Formula & Theory & Remark & Result \\
\hline
GaN/In0.125Al0.125Ga0.75N on GaN(10−10) & HSE06 with spin–orbit coupling & - & band offset CBM(In₀.₁₂₅Al₀.₁₂₅Ga₀.₇₅N) − CBM(GaN) -0.188 eV; theoretical bandgap of GaN 3.22 eV; theoretical bandgap of In₀.₁₂₅Al₀.₁₂₅Ga₀.₇₅N 2.96 eV \\
ZnCdSe (Zn fraction 0.1875)/Cd₀.₅₆₂₅Mg₀.₄₃₇₅S₀.₇₅Se₀.₂₅ interface, pseudomorphic on InP(001) & HSE06 with spin–orbit coupling & - & band offset CBM(Cd₀.₅₆₂₅Mg₀.₄₃₇₅S₀.₇₅Se₀.₂₅) − CBM(Zn₀.₁₈₇₅Cd₀.₈₁₂₅Se) 0.476 eV; band offset VBM(Zn₀.₁₈₇₅Cd₀.₈₁₂₅Se) − VBM(Cd₀.₅₆₂₅Mg₀.₄₃₇₅S₀.₇₅Se₀.₂₅) 0.755 eV; theoretical bandgap of Zn₀.₁₈₇₅Cd₀.₈₁₂₅Se 1.46 eV; theoretical bandgap of Cd₀.₅₆₂₅Mg₀.₄₃₇₅S₀.₇₅Se₀.₂₅ 2.69 eV \\
Si/SiGe (Ge fraction 0.53125) interface, pseudomorphic on Si(110) & HSE06 with spin–orbit coupling & - & band offset CBM(Si₀.₄₆₈₇₅Ge₀.₅₃₁₂₅) − CBM(Si) 0.115 eV; band offset VBM(Si) − VBM(Si₀.₄₆₈₇₅Ge₀.₅₃₁₂₅) -0.574 eV; theoretical bandgap of Si 1.12 eV; theoretical bandgap of Si₀.₄₆₈₇₅Ge₀.₅₃₁₂₅ 0.663 eV \\
Ca₀.₅Pb₀.₅ZrO₃/SrSnO₃ interface, pseudomorphic on LaScO₃(001) & a dielectric-dependent hybrid with spin–orbit coupling & this method failed a lab check: barrier for electrons & band offset CBM(SrSnO₃) − CBM(Ca₀.₅Pb₀.₅ZrO₃) -1.71 eV \\
In₀.₁₈₇₅Al₀.₁₂₅Ga₀.₆₈₇₅As/Al₀.₈₇₅Ga₀.₁₂₅As₀.₈₁₂₅P₀.₁₈₇₅ interface, pseudomorphic on GaAs(001) & HSE06 with spin–orbit coupling & - & band offset CBM(Al₀.₈₇₅Ga₀.₁₂₅As₀.₈₁₂₅P₀.₁₈₇₅) − CBM(In₀.₁₈₇₅Al₀.₁₂₅Ga₀.₆₈₇₅As) 0.139 eV; band offset VBM(In₀.₁₈₇₅Al₀.₁₂₅Ga₀.₆₈₇₅As) − VBM(Al₀.₈₇₅Ga₀.₁₂₅As₀.₈₁₂₅P₀.₁₈₇₅) 0.580 eV; theoretical bandgap of In₀.₁₈₇₅Al₀.₁₂₅Ga₀.₆₈₇₅As 1.23 eV; theoretical bandgap of Al₀.₈₇₅Ga₀.₁₂₅As₀.₈₁₂₅P₀.₁₈₇₅ 1.95 eV \\
Si0.34375Ge0.65625/Si0.125Ge0.875 on Ge(001) & HSE06 with spin–orbit coupling & - & band offset CBM(Si₀.₁₂₅Ge₀.₈₇₅) − CBM(Si₀.₃₄₃₇₅Ge₀.₆₅₆₂₅) 0.197 eV; band offset VBM(Si₀.₃₄₃₇₅Ge₀.₆₅₆₂₅) − VBM(Si₀.₁₂₅Ge₀.₈₇₅) -0.123 eV; theoretical bandgap of Si₀.₃₄₃₇₅Ge₀.₆₅₆₂₅ 0.737 eV; theoretical bandgap of Si₀.₁₂₅Ge₀.₈₇₅ 0.811 eV \\
InP/InAsP (P fraction 0.625) interface, pseudomorphic on InP(001) & HSE06 with spin–orbit coupling & - & band offset CBM(InAs₀.₃₇₅P₀.₆₂₅) − CBM(InP) -0.173 eV; band offset VBM(InP) − VBM(InAs₀.₃₇₅P₀.₆₂₅) -0.255 eV; theoretical bandgap of InP 1.38 eV; theoretical bandgap of InAs₀.₃₇₅P₀.₆₂₅ 0.956 eV \\
InAsP (P fraction 0.5)/InAlAs (In fraction 0.5625) interface, pseudomorphic on InP(001) & HSE06 with spin–orbit coupling & - & band offset CBM(In₀.₅₆₂₅Al₀.₄₃₇₅As) − CBM(InAs₀.₅P₀.₅) 0.377 eV; band offset VBM(InAs₀.₅P₀.₅) − VBM(In₀.₅₆₂₅Al₀.₄₃₇₅As) 0.0818 eV; theoretical bandgap of InAs₀.₅P₀.₅ 0.834 eV; theoretical bandgap of In₀.₅₆₂₅Al₀.₄₃₇₅As 1.29 eV \\